Relaxed structures from a DFT study of Gd on C's site in SiC (P63mc); 4H polytype, quasi-cubic (k) C site, Gd relaxed off the site

They can include metastable forms, forms that only their symmetry keeps from distorting, and reference structures, such as a clean host or a free molecule. Many lattices were held, and may come from another functional.

A supercell with the defect (35 C, 1 Gd and 36 Si atoms, charge +2, net moment 1 μB), relaxed in r2SCAN:
72
Lattice="9.228 0 0 4.614 7.9917 0 0 0 10.0714" pbc="T T T"
Si 4.606 2.667 0.03
Si 7.705 2.662 0.014
Si 10.774 7.979 0.014
Gd 5.104 7.713 1.103
C 6.112 0.025 1.892
C 10.741 2.629 1.881
C 4.585 2.678 1.905
C 7.646 2.686 1.893
C 9.229 5.325 1.872
C 6.148 5.352 1.89
C 12.315 5.361 1.882
C 7.668 7.977 1.892
Si 3.059 1.775 2.534
Si 6.12 1.793 2.524
Si 7.693 4.441 2.502
Si 10.765 4.436 2.494
Si 4.603 4.452 2.534
Si 9.23 7.097 2.502
Si 9.144 1.832 2.63
Si 12.213 7.144 2.627
Si 6.441 6.934 2.901
C 3.073 1.763 4.424
C 6.149 1.776 4.417
C 4.622 4.446 4.424
C 7.701 4.432 4.394
C 10.768 4.435 4.377
C 9.24 7.095 4.394
C 9.224 1.788 4.496
C 12.29 7.098 4.494
C 6.213 7.067 4.665
Si 6.133 0.003 5.036
Si 4.613 2.662 5.039
Si 7.675 2.677 5.036
Si 10.775 2.684 5.022
Si 9.238 5.32 5.017
Si 12.29 5.306 5.021
Si 4.614 7.99 5.033
Si 3.149 0.007 5.091
Si 6.18 5.259 5.092
C 4.613 2.663 6.935
C 7.675 2.699 6.911
C 10.775 2.702 6.893
C 6.182 5.28 6.939
C 9.233 5.323 6.908
C 12.275 5.299 6.892
C 7.747 7.987 6.938
C 10.728 7.984 6.911
C 9.222 0.002 7.009
Si 1.676 0.97 7.455
Si 7.543 0.972 7.473
Si 9.228 3.558 7.549
Si 4.61 6.053 7.456
Si 10.76 6.21 7.549
Si 4.623 0.903 7.588
Si 3.08 3.549 7.564
Si 6.142 3.534 7.588
Si 7.708 6.203 7.551
Si 9.193 0.019 8.895
C 1.589 0.915 9.314
C 4.613 6.159 9.316
C 7.663 0.904 9.388
C 9.226 3.547 9.438
C 7.707 6.205 9.432
C 10.768 6.218 9.438
C 4.631 0.895 9.472
C 6.154 3.532 9.473
C 3.074 3.552 9.456
Si 6.187 5.303 10.041
Si 7.73 7.971 10.041
Si 10.757 2.671 10.057
Si 9.239 5.32 10.067
Si 12.291 5.331 10.059

A supercell with the defect (127 C, 1 Gd and 128 Si atoms, charge +2, net moment 1 μB), relaxed in r2SCAN:
256
Lattice="12.304 0 0 6.152 10.6556 0 0 0 20.1428" pbc="T T T"
Si 4.608 2.669 0.007
Si 7.683 2.666 0.006
Si 10.767 2.676 0.003
Si 6.144 5.328 0.007
Si 9.233 5.322 0.006
Si 12.303 5.33 0.001
Si 15.373 5.33 0.005
Si 10.782 7.981 -0.002
Si 13.839 7.989 0.001
Si 15.369 10.646 0.003
Si 12.31 10.652 0.006
Gd 6.654 10.365 1.098
C 6.143 0.005 1.888
C 9.179 0.023 1.888
C 1.52 2.63 1.878
C 4.598 2.661 1.892
C 7.668 2.676 1.889
C 10.721 2.694 1.888
C 6.146 5.343 1.892
C 9.219 5.332 1.888
C 12.3 5.321 1.886
C 15.376 5.33 1.887
C 4.634 8.024 1.878
C 7.704 8 1.885
C 10.774 7.987 1.886
C 13.846 7.998 1.886
C 9.228 10.639 1.885
Si 3.067 1.772 2.543
Si 6.142 1.781 2.528
Si 9.198 1.794 2.53
Si 4.609 4.444 2.526
Si 7.681 4.448 2.528
Si 13.837 4.431 2.521
Si 10.753 4.453 2.529
Si 6.151 7.115 2.543
Si 9.246 7.089 2.523
Si 12.316 7.098 2.525
Si 15.386 7.114 2.521
Si 10.788 9.761 2.523
Si 13.825 9.774 2.529
Si 12.221 1.833 2.629
Si 16.828 9.813 2.629
Si 8.003 9.588 2.9
C 3.074 1.763 4.434
C 6.152 1.778 4.418
C 9.227 1.779 4.424
C 4.617 4.441 4.416
C 7.691 4.443 4.418
C 10.768 4.437 4.419
C 13.847 4.433 4.412
C 6.165 7.116 4.434
C 9.236 7.095 4.422
C 12.313 7.101 4.414
C 15.391 7.107 4.412
C 10.78 9.769 4.422
C 13.848 9.771 4.419
C 12.3 1.791 4.488
C 16.906 9.768 4.488
C 7.754 9.734 4.655
Si 4.618 2.666 5.05
Si 7.688 2.667 5.049
Si 3.08 5.327 5.041
Si 6.154 5.326 5.05
Si 12.308 5.323 5.043
Si 10.776 7.987 5.049
Si 13.849 7.993 5.043
Si 0 0.001 5.086
Si 3.134 0.012 5.139
Si 6.163 0.005 5.051
Si 9.217 0.009 5.075
Si 1.543 2.669 5.07
Si 10.754 2.671 5.075
Si 9.231 5.318 5.051
Si 7.71 7.938 5.139
Si 4.614 7.987 5.07
C 6.157 0.003 6.936
C 9.225 0.005 6.95
C 1.545 2.664 6.946
C 4.617 2.664 6.934
C 7.69 2.664 6.933
C 10.761 2.665 6.95
C 3.078 5.327 6.926
C 6.154 5.326 6.934
C 9.228 5.323 6.936
C 12.307 5.325 6.926
C 4.618 7.986 6.946
C 10.769 7.99 6.931
C 13.846 7.991 6.926
C 3.101 0.009 6.991
C 7.695 7.966 6.991
C 6.155 10.654 6.963
Si 1.542 0.89 7.585
Si 4.631 0.896 7.59
Si 7.69 0.891 7.571
Si 10.765 0.888 7.579
Si 9.225 3.549 7.571
Si 3.08 3.552 7.567
Si 6.152 3.551 7.563
Si 12.304 3.551 7.566
Si 4.614 6.211 7.567
Si 7.69 6.195 7.59
Si 10.768 6.211 7.56
Si 13.844 6.214 7.556
Si 6.151 8.874 7.585
Si 9.237 8.873 7.586
Si 12.308 8.879 7.56
Si 15.38 8.878 7.566
C 10.764 6.212 9.45
C 13.842 6.213 9.447
C 12.304 8.879 9.45
C 1.538 0.886 9.469
C 4.62 0.89 9.471
C 7.689 0.888 9.459
C 10.764 0.886 9.465
C 3.077 3.55 9.456
C 6.151 3.55 9.454
C 9.225 3.548 9.459
C 12.303 3.55 9.455
C 4.614 6.212 9.456
C 7.689 6.205 9.471
C 6.151 8.876 9.469
C 9.23 8.875 9.468
C 15.379 8.877 9.455
Si 3.08 -0.001 10.08
Si 6.156 -0.001 10.077
Si 1.538 2.665 10.076
Si 4.617 2.666 10.079
Si 7.688 2.664 10.076
Si 10.766 2.664 10.075
Si 3.076 5.326 10.07
Si 6.15 5.322 10.079
Si 9.229 5.323 10.077
Si 12.304 5.328 10.067
Si 4.612 7.989 10.076
Si 7.691 7.987 10.08
Si 10.771 7.988 10.072
Si 13.841 7.989 10.067
Si 6.151 10.654 10.079
Si 15.379 10.654 10.075
C -0.001 0 11.967
C 3.077 -0.001 11.967
C 6.154 0 11.96
C 4.615 2.666 11.963
C 7.688 2.665 11.962
C 10.766 2.665 11.964
C 13.841 2.665 11.964
C 3.076 5.327 11.955
C 6.15 5.325 11.963
C 9.229 5.326 11.96
C 12.304 5.33 11.953
C 7.691 7.991 11.967
C 10.77 7.989 11.955
C 13.84 7.99 11.953
C 16.916 7.991 11.964
C 15.379 10.654 11.964
Si 3.08 1.78 12.579
Si 6.153 1.776 12.585
Si 9.225 1.779 12.579
Si 12.304 1.777 12.58
Si 4.613 4.441 12.586
Si 7.691 4.44 12.585
Si 10.769 4.446 12.577
Si 13.842 4.447 12.574
Si 6.152 7.1 12.579
Si 9.235 7.101 12.576
Si 12.306 7.103 12.579
Si 15.374 7.102 12.574
Si 7.689 9.769 12.581
Si 10.773 9.764 12.576
Si 13.839 9.764 12.577
Si 16.918 9.768 12.58
C 3.08 1.781 14.473
C 6.153 1.778 14.482
C 9.225 1.781 14.475
C 12.304 1.78 14.489
C 4.613 4.443 14.481
C 7.691 4.443 14.482
C 10.769 4.451 14.469
C 13.842 4.453 14.465
C 6.152 7.102 14.473
C 9.239 7.102 14.466
C 12.307 7.105 14.474
C 15.371 7.102 14.465
C 7.688 9.772 14.491
C 10.776 9.763 14.466
C 13.836 9.763 14.469
C 16.917 9.77 14.489
Si 6.152 0 15.091
Si 9.207 0 15.067
Si 12.299 0.005 15.068
Si 4.616 2.668 15.095
Si 7.685 2.668 15.098
Si 10.757 2.684 15.067
Si 13.849 2.686 15.063
Si 6.151 5.326 15.095
Si 9.229 5.33 15.091
Si 12.305 5.334 15.092
Si 15.378 5.33 15.091
Si 7.703 7.977 15.06
Si 10.773 7.989 15.088
Si 13.838 7.99 15.092
Si 16.903 7.977 15.063
Si 9.248 10.654 15.06
C 13.848 2.707 16.944
C 7.719 7.966 16.942
C 16.884 7.965 16.944
C 9.265 10.644 16.942
C 4.613 2.667 16.989
C 7.685 2.667 16.992
C 10.752 2.707 16.953
C 6.149 5.327 16.989
C 9.23 5.332 16.984
C 12.303 5.332 16.984
C 15.374 5.332 16.984
C 10.772 7.988 16.98
C 13.838 7.991 16.984
C 15.335 10.647 16.953
C 12.301 10.652 16.984
C 12.293 0.007 17.054
Si 1.676 0.972 17.501
Si 10.604 0.98 17.522
Si 6.147 8.717 17.501
Si 4.634 0.894 17.61
Si 7.662 0.894 17.621
Si 3.085 3.57 17.615
Si 6.147 3.554 17.625
Si 9.208 3.572 17.621
Si 12.301 3.566 17.608
Si 4.602 6.197 17.615
Si 7.694 6.194 17.61
Si 10.767 6.216 17.619
Si 13.838 6.217 17.621
Si 9.242 8.87 17.59
Si 12.304 8.878 17.619
Si 15.365 8.874 17.608
Si 12.262 0.023 18.956
C 1.585 0.916 19.366
C 10.726 0.908 19.44
C 6.149 8.82 19.366
C 4.624 0.891 19.51
C 7.688 0.888 19.515
C 9.225 3.549 19.515
C 12.298 3.549 19.503
C 3.07 3.553 19.512
C 6.144 3.553 19.521
C 4.608 6.216 19.512
C 7.689 6.201 19.51
C 10.764 6.21 19.514
C 13.838 6.215 19.515
C 9.243 8.868 19.486
C 12.305 8.88 19.514
C 15.377 8.882 19.503
Si 13.834 2.678 20.121
Si 7.728 7.961 20.099
Si 16.9 7.99 20.121
Si 9.272 10.636 20.099

A supercell with the defect (35 C, 1 Gd and 36 Si atoms, charge +2, net moment 1 μB), relaxed in PBEsol with r2SCAN's correction to the forces for the k-mesh:
72
Lattice="9.2371 0 0 4.6185 7.9995 0 0 0 10.0796" pbc="T T T"
Si 4.605 2.67 0.033
Si 7.706 2.669 0.015
Si 10.789 7.987 0.016
Gd 5.158 7.769 1.113
C 6.13 0.024 1.894
C 10.731 2.598 1.88
C 4.583 2.679 1.909
C 7.643 2.695 1.896
C 9.235 5.326 1.871
C 6.138 5.372 1.887
C 12.313 5.351 1.887
C 7.684 7.98 1.887
Si 3.061 1.77 2.537
Si 6.122 1.795 2.527
Si 10.767 4.425 2.493
Si 4.602 4.459 2.536
Si 7.694 4.457 2.503
Si 9.25 7.103 2.5
Si 9.13 1.84 2.648
Si 12.242 7.141 2.615
Si 6.49 6.923 2.914
C 3.081 1.769 4.427
C 6.16 1.785 4.421
C 7.712 4.447 4.396
C 10.783 4.443 4.376
C 4.633 4.456 4.427
C 9.26 7.107 4.392
C 9.234 1.798 4.509
C 12.313 7.111 4.49
C 6.224 7.083 4.678
Si 0.002 0.001 5.041
Si 6.146 0.007 5.036
Si 4.619 2.669 5.043
Si 7.68 2.688 5.044
Si 10.789 2.691 5.026
Si 9.25 5.329 5.02
Si 12.304 5.315 5.022
Si 3.162 0.01 5.095
Si 6.186 5.267 5.1
C 4.617 2.667 6.941
C 7.68 2.709 6.92
C 10.785 2.709 6.897
C 9.243 5.33 6.912
C 12.285 5.305 6.898
C 7.761 7.993 6.944
C 10.74 7.991 6.914
C 9.231 0.004 7.014
C 6.188 5.287 6.952
Si 1.677 0.969 7.449
Si 7.55 0.973 7.477
Si 4.609 6.063 7.465
Si 4.628 0.904 7.595
Si 6.142 3.538 7.602
Si 3.08 3.551 7.573
Si 9.235 3.561 7.555
Si 7.715 6.208 7.556
Si 10.769 6.216 7.556
Si 9.202 0.024 8.907
C 1.592 0.911 9.312
C 4.609 6.177 9.341
C 7.669 0.906 9.402
C 9.228 3.547 9.445
C 7.71 6.207 9.439
C 10.773 6.222 9.447
C 4.637 0.895 9.481
C 6.148 3.538 9.487
C 3.069 3.554 9.467
Si 7.742 7.978 10.042
Si 10.763 2.669 10.06
Si 6.184 5.32 10.052
Si 9.246 5.324 10.073
Si 12.3 5.339 10.074
